r²SCAN gives Si at an interstitial site in indium monoarsenide (q = +2) (remark: the host's gap nearly or wholly closes in this functional) a stretching force constant between Si and As (the 3 nearest As) of 1.7 eV/Å², a stretching force constant between Si and As (the 4th nearest As) of 1.7 eV/Å² and a stretching force constant between Si and In (the 6 nearest In) of 1.7 eV/Å².